PBEsol gives In4PAs2Sb (space group Cm) (-2.25% biaxial strain in the (001) plane, other dimensions held) an energy relative to the unstrained cell of 13.50 meV/atom and a mean in-plane stress, positive in tension of -3.179 GPa.